Calculated properties

crystal & space group & system & method & remark & result & experimental value \\
\hline
rutile GeO2 & P42/mnm & Pb substituting for Ge, 12.5% Pb & HSE06 & - & cell parameter a 4.491 Å; unit-cell parameter c 2.921 Å; average distance from the dopant site to its 6 nearest neighbors 2.078 Å; relative change in mean atomic volume 5.928 % & - \\
Hf3PtS4Te4 & P2/m & neutral Te vacancy (site 2 of 2), 24-atom cell & rVV10 & - & density of states N(E) averaged over approximately EF ± 0.4 eV 0.396 states/eV per atom & - \\
trigonal ZrHfSSe3 & P3m1, trigonal & neutral S-site vacancy (next to 3 Zr), supercell size: 48 atoms, reference: pure elements & rVV10 & - & formation enthalpy 4.00 eV & - \\
orthorhombic AlAu(100) surface & Pnma, orthorhombic & d_slab = 12.4 Å & r2SCAN & - & avg. NN distance rNN 2.557 Å; extent of the slab's atomic coordinates along the surface normal 11.15 Å; minimum interatomic distance 2.518 Å & - \\
Ag2CdGeS4 & Pna21 & - & HSE06 & - & calculated largest eigenvalue gap in the neighborhood of the Fermi level 2.034 eV; calculated electronic gap between occupied and empty levels 2.034 eV & band gap = 2.32 eV (orthorhombic, Pna2_1) \\
Nb3WSi2C6 & P3m1 & neutral Si vacancy (site 1 of 2), 36-atom cell & vdW-DF-cx & - & density of states N(E) averaged over approximately EF ± 0.4 eV 0.466 states/eV per atom & - \\
trigonal Ga2ZnAu2La(11-20) surface & P-3m1, trigonal & d_slab = 8.8 Å & BLYP & doubtful: it includes the strain energy of another functional's geometry & surface energy γ 0.59 J m⁻² & - \\
cubic cesium hexabromotungstate(IV) & Fm-3m, cubic & - & rVV10 & - & density of states N(E) averaged over approximately EF ± 0.2 eV 1.320 states/eV per atom & - \\
Cs2SnHgBr6 & R-3 & neutral Br interstitial, 30-atom cell & PBEsol & - & largest host-atom relaxation distance 2.272 Å & - \\
orthorhombic NiPt2TiZr2Ge3 & Imm2, orthorhombic & - & TM & doubtful: it includes the strain energy of another functional's geometry & excess enthalpy over a mechanical mixture of Imm2 Ti3Pt2NiGe3 and Imm2 Zr3Pt2NiGe3 13.18 meV/atom & - \\
orthorhombic Pt3MgO6 & Cmmm, orthorhombic & Li atom occupying a Mg lattice site, substitution level 1/4 & r2SCAN & doubtful & net spin magnetic moment per cell 0.333 Bohr magnetons; maximum site-projected spin moment 0.067 Bohr magnetons & - \\
rhombohedral Ga2In2STe3(11-20) surface & R3m, rhombohedral & d_slab = 6.2 Å & PBEsol & - & surface energy γ 0.35 J m⁻² & - \\
trigonal BiCs2F6 & P-3m1, trigonal & - & HSE06 & doubtful: it includes the strain energy of another functional's geometry & formation energy -2.45 eV atom⁻¹ & - \\
tetragonal ZnHg2CdTe4 & P-42m, tetragonal & In atom occupying a Zn lattice site, substitution level 1/4 & HSE06 & doubtful & ΔE_sub 0.76 eV & - \\
hexagonal Cu3Pd(10-10) surface & P63/mmc, hexagonal & d_slab = 9.0 Å & HISS & - & calculated band gap 0.00 eV & bulk Cu3Pd (Fm-3m): band gap = 0 eV (a metal, no gap) \\
monoclinic Co4MoNb3Si4 & Pm, monoclinic & - & PET-OMat-S (machine-learned potential) & - & bulk elastic modulus 216 GPa & - \\